{"compound": "N2 adsorption on the bare alpha-quartz SiO2(0001) slab capped by siloxane bridges", "system": "adsorbed as the whole molecule, 0.70 per square nanometre", "method": "r²SCAN+rVV10", "shortest nonbonded distance from adsorbate N to surface O [Å]": 3.17, "largest change in N-N bond length on adsorption [Å]": 0.000}
{"compound": "N2 on β-Si3N4(0001) with surface coverages of 6.0 OH/nm² and 6.0 NH/nm²", "system": "adsorbed as the whole molecule, 0.67 per square nanometre", "method": "r²SCAN+rVV10", "remark": "the surface is metastable, as it has a lower form", "shortest nonbonded distance from adsorbate N to surface O [Å]": 3.05, "largest change in N-N bond length on adsorption [Å]": 0.000}